Computed values

r²SCAN gives Al4AuY [Cmcm] an orbital-resolved DOS at EF for Y 4d (eV⁻¹ per Y atom) of 0.45, an orbital-resolved DOS at EF for Au 5d (eV⁻¹ per Au atom) of 0.063 and an orbital-resolved DOS at EF for Al 3p (eV⁻¹ per Al atom) of 0.19.
r²SCAN predicts that Mo5Hf [Cmmm] has an orbital-resolved DOS at EF for Hf 5d (eV⁻¹ per Hf atom) of 0.35 and an orbital-resolved DOS at EF for Mo 4d (eV⁻¹ per Mo atom) of 0.48.
r²SCAN gives ZnTi10Sb5 [I422] an orbital-resolved DOS at EF for Ti 3d (eV⁻¹ per Ti atom) of 1.18, an orbital-resolved DOS at EF for Zn 3d (eV⁻¹ per Zn atom) of 0.022, an orbital-resolved DOS at EF for Sb 5s (eV⁻¹ per Sb atom) of 0.009 and an orbital-resolved DOS at EF for Sb 5p (eV⁻¹ per Sb atom) of 0.063.
r2SCAN+rVV10 gives Ba4BiP2 [I-42d] an orbital-resolved DOS at EF for Ba 5d (eV⁻¹ per Ba atom) of 0.31, an orbital-resolved DOS at EF for Bi 6s (eV⁻¹ per Bi atom) of 0.008, an orbital-resolved DOS at EF for Bi 6p (eV⁻¹ per Bi atom) of 2.25 and an orbital-resolved DOS at EF for P 3p (eV⁻¹ per P atom) of 1.41.
r²SCAN gives GaAu3Ag [P21/m] an orbital-resolved DOS at EF for Ag 4d (eV⁻¹ per Ag atom) of 0.053, an orbital-resolved DOS at EF for Au 5d (eV⁻¹ per Au atom) of 0.097, an orbital-resolved DOS at EF for Ga 4s (eV⁻¹ per Ga atom) of 0.17 and an orbital-resolved DOS at EF for Ga 4p (eV⁻¹ per Ga atom) of 0.38.
r²SCAN predicts that Sn2CuPtLa [P21/m] has an orbital-resolved DOS at EF for La 5d (eV⁻¹ per La atom) of 0.64, an orbital-resolved DOS at EF for La 4f (eV⁻¹ per La atom) of 0.12, an orbital-resolved DOS at EF for Pt 5d (eV⁻¹ per Pt atom) of 0.21, an orbital-resolved DOS at EF for Cu 3d (eV⁻¹ per Cu atom) of 0.10, an orbital-resolved DOS at EF for Sn 5s (eV⁻¹ per Sn atom) of 0.046 and an orbital-resolved DOS at EF for Sn 5p (eV⁻¹ per Sn atom) of 0.36.
r²SCAN predicts that NiSnAs [Pmn21] has an orbital-resolved DOS at EF for Ni 3d (eV⁻¹ per Ni atom) of 0.22, an orbital-resolved DOS at EF for Sn 5s (eV⁻¹ per Sn atom) of 0.026, an orbital-resolved DOS at EF for Sn 5p (eV⁻¹ per Sn atom) of 0.22, an orbital-resolved DOS at EF for As 4s (eV⁻¹ per As atom) of 0.028 and an orbital-resolved DOS at EF for As 4p (eV⁻¹ per As atom) of 0.31.
r²SCAN predicts that Ni2Mg2La [C2/m] has an orbital-resolved DOS at EF for La 5d (eV⁻¹ per La atom) of 0.78, an orbital-resolved DOS at EF for La 4f (eV⁻¹ per La atom) of 0.085 and an orbital-resolved DOS at EF for Ni 3d (eV⁻¹ per Ni atom) of 0.51.
r²SCAN gives Sn2CeBaS6 [Pmc21] an orbital-resolved DOS at EF for Ba 5d (eV⁻¹ per Ba atom) of 0.005, an orbital-resolved DOS at EF for Ce 5d (eV⁻¹ per Ce atom) of 0.021, an orbital-resolved DOS at EF for Ce 4f (eV⁻¹ per Ce atom) of 1.05, an orbital-resolved DOS at EF for Sn 5s (eV⁻¹ per Sn atom) of 0.023, an orbital-resolved DOS at EF for Sn 5p (eV⁻¹ per Sn atom) of 0.004 and an orbital-resolved DOS at EF for S 3p (eV⁻¹ per S atom) of 0.015.
r2SCAN+rVV10 gives InRhCa2 [Cm] an orbital-resolved DOS at EF for Ca 3d (eV⁻¹ per Ca atom) of 0.37, an orbital-resolved DOS at EF for Rh 4d (eV⁻¹ per Rh atom) of 0.47, an orbital-resolved DOS at EF for In 5s (eV⁻¹ per In atom) of 0.047 and an orbital-resolved DOS at EF for In 5p (eV⁻¹ per In atom) of 0.78.
r²SCAN gives Al3AuV4 [Immm] an orbital-resolved DOS at EF for V 3d (eV⁻¹ per V atom) of 0.87, an orbital-resolved DOS at EF for Au 5d (eV⁻¹ per Au atom) of 0.15 and an orbital-resolved DOS at EF for Al 3p (eV⁻¹ per Al atom) of 0.15.
r²SCAN predicts that Ga4Ni13Sc6 [Im-3m] has an orbital-resolved DOS at EF for Sc 3d (eV⁻¹ per Sc atom) of 0.43, an orbital-resolved DOS at EF for Ni 3d (eV⁻¹ per Ni atom) of 0.36, an orbital-resolved DOS at EF for Ga 4s (eV⁻¹ per Ga atom) of 0.039 and an orbital-resolved DOS at EF for Ga 4p (eV⁻¹ per Ga atom) of 0.43.
r2SCAN+rVV10 predicts that Zr4BaTe8 [R-3m] has an orbital-resolved DOS at EF for Ba 5d (eV⁻¹ per Ba atom) of 0.13, an orbital-resolved DOS at EF for Zr 4d (eV⁻¹ per Zr atom) of 0.93, an orbital-resolved DOS at EF for Te 5s (eV⁻¹ per Te atom) of 0.004 and an orbital-resolved DOS at EF for Te 5p (eV⁻¹ per Te atom) of 0.099.
r²SCAN gives In2Cu2PdNiTi2 [P-4m2] an orbital-resolved DOS at EF for Ti 3d (eV⁻¹ per Ti atom) of 1.07, an orbital-resolved DOS at EF for Ni 3d (eV⁻¹ per Ni atom) of 0.40, an orbital-resolved DOS at EF for Pd 4d (eV⁻¹ per Pd atom) of 0.15, an orbital-resolved DOS at EF for Cu 3d (eV⁻¹ per Cu atom) of 0.14, an orbital-resolved DOS at EF for In 5s (eV⁻¹ per In atom) of 0.012 and an orbital-resolved DOS at EF for In 5p (eV⁻¹ per In atom) of 0.21.
r²SCAN gives Zn2AgMgY4 [R-3m] an orbital-resolved DOS at EF for Y 4d (eV⁻¹ per Y atom) of 1.04, an orbital-resolved DOS at EF for Ag 4d (eV⁻¹ per Ag atom) of 0.064 and an orbital-resolved DOS at EF for Zn 3d (eV⁻¹ per Zn atom) of 0.014.
r²SCAN gives Cu2NiSe3 [Cc] an orbital-resolved DOS at EF for Cu 3d (eV⁻¹ per Cu atom) of 0.41, an orbital-resolved DOS at EF for Ni 3d (eV⁻¹ per Ni atom) of 0.82 and an orbital-resolved DOS at EF for Se 4p (eV⁻¹ per Se atom) of 0.66.